DFT results

## tetragonal sodium tetrahydrogallate (space group I4₁/a)
DFT-r2SCAN results
shear modulus of elasticity: 9 GPa
Young's modulus: 24 GPa

## tetragonal Co3 Si1 Y1 (space group P4/nmm)
DFT-r2SCAN results
V/N: 15 Å^3/atom

## tetragonal O5 Sc2 Se1 Sr3 (space group P4/mmm)
DFT-r2SCAN results
total magnetic moment per atom: 0.0 μB per atom

## monoclinic Ge1 O5 W1 (space group Cc)
r2SCAN+rVV10 results
theoretical density: 6.19 g/cm^3
formation energy with respect to competing phases: 81 meV/atom
cohesive energy (E_coh): 5.88 eV atom⁻¹

## ScCo2H (space group C2/m)
DFT-r2SCAN results
max. atomic moment: 1.75 μB
magnetisation μ0M: 0.47 T
unsigned degree of spin polarisation at EF: 40 %
ferromagnetic stabilization energy relative to the lowest competing magnetic order: 6 meV per magnetic atom

## rhombohedral Fe9 Si1 (space group R3̄m)
DFT-r2SCAN results
shear modulus of elasticity: 67 GPa
Young's modulus: 180 GPa

## monoclinic Ag5 F12 H2 (space group C2/m)
DFT-r2SCAN results
shear modulus of elasticity: 17 GPa
Young's modulus: 44 GPa

## orthorhombic Hf1 S5 Sn1 Sr1 (space group Cmc2₁)
DFT-r2SCAN results
total magnetic moment per atom: 0.0 μB per atom

## triclinic Co1 P4 Sr5 (space group P1)
DFT-r2SCAN results
remark: the magnetic order is undecided
total magnetic moment per atom: 0.1 μB per atom

## tetragonal Be4 Ca1 Mg1 P4 (space group I4̄m2)
DFT-r2SCAN results
total magnetic moment per atom: 0.0 μB per atom

## orthorhombic B1 C2 Ta3 (space group Cmcm)
r2SCAN, at 300 K with vibrations results
equilibrium volume at 300 K (r2SCAN + phonons): 11.31 Å^3/atom

## Sr2CdO2I2 (space group P21/c)
the RPA on the volume (on r2SCAN's orbitals) results
volume in the random-phase approximation: 25.13 Å^3/atom